| formula | symmetry | case | method | Se surface-atom displacement along the outward normal, referenced to the slab center [Å] |
|---|---|---|---|---|
| Bi8Se3(10-11) | No. 166 | terminated by Se over Bi, Bi and Bi | r2SCAN+rVV10 | -0.39 |